First-principles data

## the reaction HCOOH* + O* → HCOO* + OH* on Ru(0001) precovered with 11.8 O per nm², 1.02 nm² cell
harmonic transition-state theory on r2SCAN+rVV10//rev-vdW-DF2 results
remark: the same calculation in rev-vdW-DF2 missed its lab check on clean surfaces' barriers
log10 of the site-normalized forward rate constant in s⁻¹ at unit coverages, 200 °C: 6.5
log10 of the site-normalized forward rate constant in s⁻¹ at unit coverages, 300 °C: 7.5
log10 of the site-normalized forward rate constant in s⁻¹ at unit coverages, 400 °C: 8.2
log10 of the reverse rate constant in s⁻¹ at 300 °C, per site at unit coverages: 6.9

## surface reaction SiF(CH3)2_ads → SiFCH3_ads + CH3_ads over Mo(110)
harmonic transition-state theory on optB88-vdW//rev-vdW-DF2 results
remark: the same calculation in rev-vdW-DF2 missed its lab check on barriers
log10(kf/s⁻¹) at 200 °C: 7.3
log10(kf/s⁻¹) at 300 °C: 8.3
log10(kf/s⁻¹) at 400 °C: 9.0
log10 of the reverse rate constant in s⁻¹ at 300 °C, per site at unit coverages: 6.4